As measured, unstrained Ga2S3 (Cc) has a density of 3.6 g/cm³. When gallium sesquisulfide (Ga<sub>2</sub>S<sub>3</sub>) (#109) (+2% uniaxial strain parallel to [001]) is calculated with HSE, the a-axis lattice constant is 6.767 angstrom, the c is 10.92 angstrom, the ρ is 3.129 g/cm^3, the mean NN distance is 2.250 angstrom, the shortest bond length from S to its first coordination sphere is 2.216 angstrom and the longest S–X distance (X = first-shell neighbor) is 2.346 angstrom.
When Nb<sub>2</sub>RuIrO<sub>8</sub> (#44) ((001) in-plane biaxial strain of +1%) is calculated with r²SCAN, the a-axis lattice constant is 6.855 angstrom, the unit-cell edge length b is 6.864 angstrom, the c is 5.821 angstrom, the ρ is 7.361 g/cm^3, the mean NN distance is 1.977 angstrom and the shortest bond length from Nb to its first coordination sphere is 1.918 angstrom.
We ran GGA-PBEsol on Zr<sub>2</sub>MnS<sub>4</sub> (#227) (ISPIN = 1) and found that its a-axis lattice constant is 10.17 angstrom, its ρ is 4.617 g/cm^3 and its mean NN distance is 2.270 angstrom.
When Hf4TiS5Se5 (P3m1) (+1% biaxial strain in the (0001) plane) is calculated with r²SCAN+D3(BJ), the a-axis lattice constant is 3.690 angstrom, the c is 29.91 angstrom, the ρ is 6.200 g/cm^3, the mean NN distance is 2.577 angstrom, the shortest bond length from Se to its first coordination sphere is 2.611 angstrom and the longest Se–X distance (X = first-shell neighbor) is 2.667 angstrom.